Calculated properties

* actinium trifluoride (space group P6_3/mmc, No. 194): DD-r²SCANH with spin-orbit coupling DD-r²SCANH direct–fundamental gap difference Eg,dir − Eg 0.00 eV
* NaSc(CN2)2 (space group Pbcn, No. 60): HSE06 calculated energy band gap 4.41 eV